Simulation summary

w-CuI with a 180° domain wall on (10$\bar{1}$0), zigzag inversion domain boundary of IDB* type, (0001) biaxial strain of -3% | HSE06 on r²SCAN+rVV10 geometries (remark: not checked against measurements; small changes of the gap are unreliable) | theoretical E$_{gap}$ (of a single domain, on the supercell's k-mesh) 2.61 eV | theoretical E$_{gap}$ (with the walls, on the supercell's k-mesh) 2.54 eV | ΔE$_{v}$ (relative to single domain) -0.06 eV | E$_{c}$ − E$_{c}$(single domain) -0.13 eV
polar o-Hf$_{0.5}$Zr$_{0.5}$O$_{2}$ with 6.25% of the cations replaced by Mn and 3.12% of the O sites left vacant as compensation, fully relaxed, one Hf$_{15}$Zr$_{15}$Mn$_{2}$O$_{62}$ SQS, uniform switching through the tetragonal P4_2/nmc structure | HSE06 on r²SCAN+rVV10 geometries | theoretical E$_{gap}$ (at the transition state) 3.84 eV
Hf$_{0.25}$Zr$_{0.75}$O$_{2}$ in space group Pca2₁ (No. 29), no applied stress, one SQS realization with cell contents Zr$_{24}$Hf$_{8}$O$_{64}$ | HSE06 on r²SCAN+rVV10 geometries | theoretical E$_{gap}$ 5.62 eV
germanium-doped wurtzite AlN (6.25% of the cation sites) with 2.08% compensating cation vacancies, no applied stress, one SQS realization with cell contents Al$_{44}$Ge$_{3}$N$_{48}$ | DFT-PBEsol (remark: the same calculation in HSE06 missed its lab check) | theoretical E$_{gap}$ (counting any defect levels) 2.51 eV
4-layer stack of InSe in AbbA BccB CbbC BccB stacking, stacking listed bottom to top, anions in uppercase | HSE06 on r²SCAN+rVV10 geometries (remark: not checked against measurements) | theoretical E$_{gap}$ 1.53 eV
polar o-ZrO$_{2}$ with 3.12% of the cations replaced by Sr and 1.56% of the O sites left vacant as compensation, ε = +1% (biaxial), (111) film, Zr$_{31}$SrO$_{63}$ SQS supercell, uniform P reversal, spacer and polar layers trading places | HSE06 on r²SCAN+rVV10 geometries | theoretical E$_{gap}$ (at the transition state) 5.28 eV
polar o-Hf$_{0.5}$Zr$_{0.5}$O$_{2}$ with 6.25% of the cations replaced by Ga and 1.56% of the O sites left vacant as compensation, (001) film, equibiaxial strain +2%, one SQS realization, cell contents Hf$_{15}$Zr$_{15}$Ga$_{2}$O$_{63}$ | HSE06 on r²SCAN+rVV10 geometries (remark: not checked against measurements) | theoretical E$_{gap}$ (counting any defect levels) 5.02 eV
monoclinic P21/c HfO$_{2}$ with 6.25% cation-site Lu doping and 1.56% of O sites vacant for charge compensation, no applied stress, one SQS realization with cell contents Hf$_{30}$Lu$_{2}$O$_{63}$ | DFT-HSE06 (remark: not checked against measurements) | theoretical E$_{gap}$ (counting any defect levels) 5.21 eV
tetragonal (P42/nmc) phase of Hf$_{0.5}$Zr$_{0.5}$O$_{2}$ doped with Mg on 3.12% of cation sites, with 1.56% of the O sites vacant for charge compensation, Zr$_{16}$Hf$_{15}$MgO$_{63}$ SQS supercell, one configuration, matched to the polar phase's (111) plane at -2% biaxial strain, own lowest-energy orientation | HSE06 on r²SCAN+rVV10 geometries (remark: not checked against measurements; the tetragonal cell is distorted, and is tetragonal only on average) | theoretical E$_{gap}$ (counting any defect levels) 5.66 eV
AlN (wurtzite), B content 8.33% of cation sites, no applied stress, one SQS realization with cell contents Al$_{44}$B$_{4}$N$_{48}$ | HSE06 on r²SCAN+rVV10 geometries (remark: this method missed its lab check) | theoretical E$_{gap}$ (counting any defect levels) 5.69 eV
antipolar Pbca phase of ZrO$_{2}$ with In and Nb substituted on 12.5% and 12.5% of the cation sites, respectively, no applied stress, one SQS realization with cell contents Zr$_{24}$In$_{4}$Nb$_{4}$O$_{64}$ | HSE06 on r²SCAN+rVV10 geometries (remark: not checked against measurements) | theoretical E$_{gap}$ (counting any defect levels) 4.55 eV
polar orthorhombic (Pca21) ZrO2 with Ca on 3.12% of the cation sites and compensating vacancies on 1.56% of the O sites, clamped to the polar phase's (111) plane at +2% biaxial strain, in its own lowest orientation, one quasi-random Zr31CaO63 cell | HSE06 on r²SCAN+rVV10 geometries (remark: not checked against measurements) | theoretical E$_{gap}$ (counting any defect levels) 5.02 eV